At the r2SCAN+SOC level, a neutral Ca-site vacancy in Al4Ca2PdZn3 (space group P-4m2, No. 115) (supercell size: 30 atoms, reference: pure elements) (remark: doubtful: it includes the strain energy of another functional's geometry) shows a formation energy of 3.28 eV.

According to MACE-MPA-0 (machine-learned potential), a neutral N-site vacancy (next to 4 Hf and 2 W) in HfN2W3 (space group P4mm, No. 99) (supercell size: 24 atoms, reference: pure elements) has a formation energy of 2.45 eV.

At the PBEsol level, a neutral Zn-on-Au antisite (4-fold site) in Ba2Au3Zn4Sn (space group C222) (30-atom cell, from the pure elements) shows a formation energy of 0.55 eV.

According to HSE06, a neutral Hf vacancy (next to 8 Fe) in Hf3Fe2Ni (space group P4/mmm) (24-atom cell, from the pure elements) (remark: doubtful: it includes the strain energy of another functional's geometry) has a formation energy of 3.79 eV.

At the r2SCAN+D3(BJ) level, a neutral Ta-site vacancy (next to 4 S and 2 Se) in MoS6Se2Ta3 (space group Imm2, No. 44) (supercell size: 24 atoms, reference: pure elements) shows a formation energy of 6.40 eV.

At the BEEF-vdW level, a neutral Si-on-Cu antisite (site 1 of 3) in Sr2NiCu3Si2 (space group P3m1) (32-atom cell, from the pure elements) (remark: doubtful: it includes the strain energy of another functional's geometry) shows a formation energy of 0.32 eV.

At the LDA level, a neutral N vacancy (next to 3 Ga and 1 In) in InGa6AlN8 (space group F-43m) (32-atom cell, from the pure elements) (remark: doubtful: it includes the strain energy of another functional's geometry) shows a formation energy of 2.96 eV.

At the PET-MAD-S 1.6 (machine-learned potential) level, a neutral Ge-on-Si antisite in Sn2GeSi (space group P63mc) (32-atom cell, from the pure elements) shows a formation energy of -0.28 eV.

According to r2SCAN, a neutral As-site vacancy (site 1 of 3) in Ag6As5Ba2 (space group I4/mmm, No. 139) (supercell size: 26 atoms, reference: pure elements) has a formation energy of 1.19 eV.

At the r2SCAN level, a neutral Ge interstitial in Na2BeGeAs2 (space group P3m1) (54-atom cell, from the pure elements) shows a formation energy of 2.79 eV.

At the HSE06+D3(BJ) level, a neutral Se interstitial in Zr2SnPtSe8 (space group P3m1) (36-atom cell, from the pure elements) (remark: doubtful: it includes the strain energy of another functional's geometry) shows a formation energy of 1.14 eV.

According to r2SCAN, a neutral O interstitial in SrHOI (space group P63mc) (32-atom cell, from the pure elements) has a formation energy of 0.35 eV.

According to MS1, a neutral Rb-site vacancy in BrF3PdRb2 (space group Amm2, No. 38) (supercell size: 28 atoms, reference: pure elements) (remark: doubtful: it includes the strain energy of another functional's geometry) has a formation energy of 4.36 eV.

At the PET-OMAD-S (machine-learned potential) level, a neutral Pt-site vacancy (site 5 of 5) in BiMg3Pt12 (space group P4/mmm, No. 123) (supercell size: 32 atoms, reference: pure elements) shows a formation energy of 0.76 eV.

According to r2SCAN, the neutral Zn self-interstitial in MgS5TeZn5 (space group P3m1, No. 156) (supercell size: 48 atoms, reference: pure elements) has a formation energy of 2.11 eV.

At the r2SCAN+rVV10 level, a neutral Ta-on-W antisite (next to 3 Se and 3 Te) in TaW3Se5Te3 (space group Pm) (24-atom cell, from the pure elements) shows a formation energy of -0.90 eV.

At the r2SCAN level, neutral C at an interstitial site in MoTa7 (space group P-1, No. 2) (32-atom simulation cell, Ta-rich chemical potentials) shows a formation energy of -1.30 eV.

According to OFR2, a neutral Ir interstitial in Mg2IrSi2 (space group P4/mbm) (40-atom cell, from the pure elements) (remark: doubtful: it includes the strain energy of another functional's geometry) has a formation energy of -0.25 eV.

At the r2SCAN level, a neutral Ti-site vacancy (12-fold site) in Ti5V8 (space group R-3m, No. 166) (52-atom simulation cell, Ti-rich chemical potentials) shows a formation energy of 1.81 eV.

According to PBEsol, a neutral Pt-on-Al antisite in Al2PtSr (space group R-3m, No. 166) (supercell size: 32 atoms, reference: pure elements) (remark: doubtful) has a formation energy of -0.18 eV.

At the PBEsol level, neutral C at an interstitial site in CuPd5Se8 (space group I-4m2, No. 119) (supercell size: 28 atoms, reference: pure elements) shows a formation energy of 3.28 eV.

According to PBEsol, the neutral La self-interstitial in Ag4Ba3La (space group P4/mmm, No. 123) (supercell size: 32 atoms, reference: pure elements) has a formation energy of 1.87 eV.

At the PBEsol level, a neutral In interstitial in La2Pd3InSn4 (space group P-4m2) (30-atom cell, from the pure elements) shows a formation energy of 3.37 eV.

According to r2SCAN, a neutral Mg-site vacancy in AlMg4NbO8 (space group F-43m, No. 216) (supercell size: 56 atoms, reference: pure elements) has a formation energy of 8.71 eV.

According to PBEsol, a neutral Ca-on-Rb antisite in Bi2CaMgRb2 (space group P-4m2, No. 115) (supercell size: 24 atoms, reference: pure elements) has a formation energy of 0.58 eV.

According to r2SCAN, a neutral O-site vacancy (next to 1 Ca, 1 Mg and 2 Sc) in CaMgO8Sc4 (space group R3m, No. 160) (supercell size: 28 atoms, reference: pure elements) has a formation energy of 6.98 eV.

According to HSE06, the neutral Cu self-interstitial in CuS3ScSn (space group P2_1/m, No. 11) (supercell size: 36 atoms, reference: pure elements) (remark: doubtful: it includes the strain energy of another functional's geometry) has a formation energy of 1.07 eV.

At the LAK level, a neutral O interstitial in Ag3AuS2 (space group C2/c) (24-atom cell, from the pure elements) (remark: doubtful: it includes the strain energy of another functional's geometry) shows a formation energy of -0.13 eV.

According to MS1, a neutral Ga-site vacancy (site 2 of 6) in Al2Ga6N5P3 (space group Pm, No. 6) (supercell size: 32 atoms, reference: pure elements) (remark: doubtful: it includes the strain energy of another functional's geometry) has a formation energy of 4.76 eV.

At the PBEsol level, a neutral C-site vacancy (site 2 of 2) in AlC3Zr4 (space group P6_3/mmc, No. 194) (supercell size: 48 atoms, reference: pure elements) shows a formation energy of 2.43 eV.

At the HSE06 level, a neutral O vacancy (3-fold site) in K3CaHP2O8 (space group C2/m) (30-atom cell, from the pure elements) shows a formation energy of 4.97 eV.

At the HSE06 level, a neutral Ru-site vacancy in Ir3Ru (space group C2/m, No. 12) (32-atom simulation cell, Ir-rich chemical potentials) (remark: doubtful: it includes the strain energy of another functional's geometry) shows a formation energy of 2.10 eV.